Simulation summary

compound & symmetry & case & functional & remark & result \\
\hline
Ba2PdNiSb2 & P-6m2 & - & GGA-PBEsol & - & transverse speed of sound in a polycrystal 1.789 km/s; elastic Debye temperature 196.5 K \\
Ga₂SSe₂ & Cc, monoclinic & - & GGA-PBEsol & - & transverse speed of sound in a polycrystal 2.210 km/s; elastic Debye temperature 253.9 K \\
BeSiN2 & Pca21 & - & PET-MAD-S 1.6 (machine-learned potential) & - & transverse speed of sound in a polycrystal 7.142 km/s; elastic Debye temperature 1143 K \\
RuFeCoGa & P4̄2m, tetragonal & - & MACE-MPA-0 (machine-learned potential) & - & transverse speed of sound in a polycrystal 3.089 km/s; elastic Debye temperature 439.5 K \\
Co₃Al₃Si & R3̄m, rhombohedral & - & GGA-PBEsol & - & transverse speed of sound in a polycrystal 4.166 km/s; elastic Debye temperature 597.4 K \\
FeIn₅ & I4/mcm, tetragonal & - & GGA-PBEsol & - & transverse speed of sound in a polycrystal 1.709 km/s; elastic Debye temperature 204.3 K \\
ScPb₂TaO₆ & P2₁/c, monoclinic & - & GGA-PBEsol & - & transverse speed of sound in a polycrystal 2.705 km/s; elastic Debye temperature 381.9 K \\
Mg₅SSe₄ & Immm, orthorhombic & - & r²SCAN & - & transverse speed of sound in a polycrystal 3.519 km/s; elastic Debye temperature 428.1 K \\
MgHgTe₂ & Amm2, orthorhombic & - & SevenNet-0 (machine-learned potential) & - & transverse speed of sound in a polycrystal 1.403 km/s; elastic Debye temperature 142.8 K \\
CoPt₇ & Fm3̄m, cubic & - & GGA-PBEsol & - & transverse speed of sound in a polycrystal 2.107 km/s; elastic Debye temperature 288.9 K \\
Sb4N6Se & Pnnm & - & r²SCAN & - & transverse speed of sound in a polycrystal 1.887 km/s; elastic Debye temperature 226.3 K \\
FrTlMnF₅ & Pmmm, orthorhombic & - & HSE06 & - & transverse speed of sound in a polycrystal 1.314 km/s; elastic Debye temperature 156.8 K \\
MnFe8Ru3Pd4 & P4mm & - & GGA-PBEsol & doubtful & transverse speed of sound in a polycrystal 3.368 km/s; elastic Debye temperature 481.9 K \\
FeCo₉Pd₂ & P3m1, trigonal & with the lattice vectors of FeCo₉Ni₂ & GGA-PBEsol & - & transverse speed of sound in a polycrystal 3.485 km/s; elastic Debye temperature 531.6 K \\
TaTi₃O₈ & R3̄, rhombohedral & - & GGA-PBEsol & - & transverse speed of sound in a polycrystal 3.680 km/s; elastic Debye temperature 575.6 K \\
RbKZnSe & F4̄3m, cubic & - & AM05 & - & transverse speed of sound in a polycrystal 1.532 km/s; elastic Debye temperature 163.3 K \\
Ru4Ni5 & I4/mmm & on the lattice of Ru4Ir5 & r²SCAN & - & transverse speed of sound in a polycrystal 2.708 km/s; elastic Debye temperature 369.6 K \\
SrMgS2 & Pmmn & - & GGA-PBEsol & - & transverse speed of sound in a polycrystal 3.014 km/s; elastic Debye temperature 352.7 K \\
Cd₂HgZnSeTe₃ & Pmm2, orthorhombic & - & r²SCAN & - & transverse speed of sound in a polycrystal 1.629 km/s; elastic Debye temperature 171.7 K \\
InAlPSb & P222₁, orthorhombic & - & GGA-PBEsol & - & transverse speed of sound in a polycrystal 2.542 km/s; elastic Debye temperature 281.5 K; hole mass (harmonic mean over directions) 0.119 m_e \\
Ti₃W₂Rh & I4/mmm, tetragonal & I4/mmm configuration, 67% heteroatomic pairs & PET-MAD-S 1.6 (machine-learned potential) & - & transverse speed of sound in a polycrystal 2.225 km/s; elastic Debye temperature 299.3 K \\
FeIr4In3 & P4/mmm & on the lattice of FeIr4Al3 & GGA-PBEsol & - & transverse speed of sound in a polycrystal 2.112 km/s; elastic Debye temperature 300.9 K \\
CdZn4SeTe4 & Imm2 & - & r²SCAN & - & transverse speed of sound in a polycrystal 2.028 km/s; elastic Debye temperature 220.7 K \\
Y3CoAg2 & P4/mmm & - & GGA-PBEsol & - & transverse speed of sound in a polycrystal 2.127 km/s; elastic Debye temperature 256.3 K \\